DFT results

[r²SCAN+rVV10] TaTiTe4 (space group P2/m, #10): plasma frequency = 3.43 eV, Fermi-surface rms average of vF = 4.89 ×10⁵ m/s, product of electrical resistivity ρ and carrier mean free path λ = 21.3 ×10⁻¹⁶ Ω m², minimum plasma frequency = 1.00 eV, highest plasma frequency ωp in any direction = 4.25 eV, resistivity–mean free path product along the best axis = 14.4 ×10⁻¹⁶ Ω m²
[DFT (r2SCAN)] NbHfSi2P2 (space group P4mm, #99): plasma frequency = 3.92 eV, Fermi-surface rms average of vF = 6.34 ×10⁵ m/s, product of electrical resistivity ρ and carrier mean free path λ = 21.3 ×10⁻¹⁶ Ω m², minimum plasma frequency = 2.15 eV, highest plasma frequency ωp in any direction = 4.56 eV, resistivity–mean free path product along the best axis = 16.0 ×10⁻¹⁶ Ω m²
[DFT (r2SCAN)] Sn3Ni4Sr2Ge (space group P-4m2, #115): plasma frequency = 4.40 eV, Fermi-surface rms average of vF = 5.16 ×10⁵ m/s, product of electrical resistivity ρ and carrier mean free path λ = 13.5 ×10⁻¹⁶ Ω m², minimum plasma frequency = 2.96 eV, highest plasma frequency ωp in any direction = 4.97 eV, resistivity–mean free path product along the best axis = 10.4 ×10⁻¹⁶ Ω m²
[DFT (r2SCAN)] RhLaCa2 (space group Pnma, #62): plasma frequency = 1.66 eV, Fermi-surface rms average of vF = 2.53 ×10⁵ m/s, product of electrical resistivity ρ and carrier mean free path λ = 47.4 ×10⁻¹⁶ Ω m², minimum plasma frequency = 1.58 eV, highest plasma frequency ωp in any direction = 1.81 eV, resistivity–mean free path product along the best axis = 39.9 ×10⁻¹⁶ Ω m²
[DFT (r2SCAN)] Tl5Pu4Li (space group P4/mmm, #123): plasma frequency = 2.44 eV, Fermi-surface rms average of vF = 2.54 ×10⁵ m/s, product of electrical resistivity ρ and carrier mean free path λ = 26.3 ×10⁻¹⁶ Ω m², minimum plasma frequency = 1.31 eV, highest plasma frequency ωp in any direction = 2.85 eV, resistivity–mean free path product along the best axis = 20.0 ×10⁻¹⁶ Ω m²
[DFT (r2SCAN)] SnPdPr (space group P-62m, #189): plasma frequency = 2.42 eV, Fermi-surface rms average of vF = 4.03 ×10⁵ m/s, product of electrical resistivity ρ and carrier mean free path λ = 34.8 ×10⁻¹⁶ Ω m², minimum plasma frequency = 2.06 eV, highest plasma frequency ωp in any direction = 3.01 eV, resistivity–mean free path product along the best axis = 22.4 ×10⁻¹⁶ Ω m²
[DFT (r2SCAN)] Bi3O2(PO4)2 (space group P-1): plasma frequency = 0.56 eV, Fermi-surface rms average of vF = 0.91 ×10⁵ m/s, product of electrical resistivity ρ and carrier mean free path λ = 157 ×10⁻¹⁶ Ω m², minimum plasma frequency = 0.38 eV, highest plasma frequency ωp in any direction = 0.78 eV, resistivity–mean free path product along the best axis = 89.0 ×10⁻¹⁶ Ω m²
[DFT (r2SCAN)] Sc3RuAu2 (space group P4/mmm): plasma frequency = 5.23 eV, Fermi-surface rms average of vF = 5.87 ×10⁵ m/s, product of electrical resistivity ρ and carrier mean free path λ = 11.3 ×10⁻¹⁶ Ω m², minimum plasma frequency = 5.04 eV, highest plasma frequency ωp in any direction = 5.60 eV, resistivity–mean free path product along the best axis = 9.68 ×10⁻¹⁶ Ω m²